Calculated properties

Crystal & Symmetry & Case & Theory & Remark & Result \\
\hline
Y4O(NO3)(OH)9 (yttrium oxide hydroxide nitrate) & P2_1 & - & DFT-r2SCAN & - & mean longitudinal polar phonon 57 meV \\
wurtz-stannite Ag2CdGeS4 & - & - & DFT-r2SCAN & - & highest mode slope 7.5 cm-1/GPa; highest mode Gruneisen parameter 1.14; least Gruneisen parameter of modes from 50 cm-1 0.2; bulk modulus 58 GPa \\
NaAl(PO4)F & C2/c & holes & r2SCAN + spin-orbit coupling & - & Seebeck coefficient at 600 K (doping 1e+18 per cm³) 768 μV/K; Seebeck coefficient at 600 K (doping 1e+19 per cm³) 570 μV/K; Seebeck coefficient at 600 K (doping 1e+20 per cm³) 373 μV/K; Seebeck coefficient at 600 K (doping 1e+21 per cm³) 184 μV/K \\
Al2 Mg1 S2 Se2 & R-3m & 600 K & r2SCAN+rVV10 & - & lattice thermal conductivity 7.2 W/(m K); isotopically pure lattice thermal conductivity 7.4 W/(m K); lattice thermal conductivity in 100 nm grains 5.0 W/(m K); lattice thermal diffusivity 4.0 mm²/s; isochoric heat capacity 1.79 MJ/(m³ K); heat capacity weighted anharmonic linewidth percent of frequency 2.4 \\
BaCa(BO3)F (BCBF) & Cm & - & DFT-r2SCAN & without LO-TO splitting & highest zone-center phonon 1293 cm⁻¹ \\
Be2Sn2AsP3 & C2 & holes & r2SCAN + spin-orbit coupling & The undoped crystal's own electrons and holes change the coefficient by 10 μV/K or more up to 10¹⁸ per cm³ at 900 K, and the second set's often at heavier doping and lower temperature too. Those values hang on the gap, and on giving electrons and holes the same relaxation time. r2SCAN usually makes a gap too narrow. HSE06 gives these bands a gap of 1.44 eV & highest power factor over relaxation time (with a coefficient of at least 100 microvolt per K, 300 K) 6.8 ×10¹⁰ W/(m K² s); highest power factor over relaxation time (with a coefficient of at least 100 microvolt per K, 600 K) 31 ×10¹⁰ W/(m K² s) \\
Au2 Si2 Th1 & I4/mmm & hole-type charge carriers & r2SCAN + spin-orbit coupling & The undoped crystal's own electrons and holes change the coefficient by 10 μV/K or more up to 10²¹ per cm³ at 300 K, up to 10²¹ at 600 K and up to 10²¹ at 900 K, and the second set's often at heavier doping and lower temperature too. Those values, of which some even have their sign reversed, hang on the overlap, and on giving electrons and holes the same relaxation time. r2SCAN can close a real gap & highest power factor over relaxation time (300 K) 0.48 ×10¹⁰ W/(m K² s); highest power factor over relaxation time (600 K) 0.50 ×10¹⁰ W/(m K² s); highest power factor over relaxation time (900 K) 0.27 ×10¹⁰ W/(m K² s) \\
Zr3Ga5 & Cmcm & - & DFT-r2SCAN & - & resistivity at 300 K (a) 48 μΩ cm; resistivity at 300 K (b) 43 μΩ cm; resistivity at 300 K (c) 32 μΩ cm \\
As2 Ga2 O7 Sr1 & R32 & - & DFT-r2SCAN & signs depend on the cell's orientation & Pockels coefficient (r11) -1.86 pm/V; Pockels coefficient (r41) 0.16 pm/V \\
Ag3 Cu1 F8 & R-3m & 300 K & DFT-r2SCAN & metallic, and in good metals electrons carry most of the heat; the lattice part leaves out scattering by electrons, so may be too high & lattice thermal conductivity within one 100 nm grain (a) 2.0 W/(m K); lattice thermal conductivity within one 100 nm grain (b) 2.0 W/(m K); lattice thermal conductivity within one 100 nm grain (c) 2.7 W/(m K) \\
La2Cu2O5 & P42/m & at 600 K & DFT-r2SCAN & - & median free path (heat carriers) 24 nm; median speed (heat carriers) 3.3 km/s; median lifetime (heat carriers) 7.1 ps \\
NaY(BH4)4 (sodium yttrium borohydride) & C222_1 & - & DFT-r2SCAN & - & electronic permittivity 2.33; refractive index 1.53; birefringence 0.009; reflectance below the gap 0.043; electronic polarisability 17.4 Å³ per formula unit; highest polar longitudinal frequency 2586 cm-1 \\